First-principles data

crystal; space group; case; functional; density of states N(E) averaged over approximately EF ± 0.4 eV [states/eV per atom]
cubic perovskite BaMoO3; Pm-3m; Hf substituting for Mo, 1 in 8; LDA; 0.375
PdAuBi4; P21/c; -; vdW-DF2; 0.491